Simulation summary

Si2TeS3 [Cm]; DFT (LDA) (remark: doubtful: the cell and its end members may not have kept one structure); enthalpy of mixing ΔH_mix from the Ibam end members SiS2 and SiTe2: 28.12 meV/atom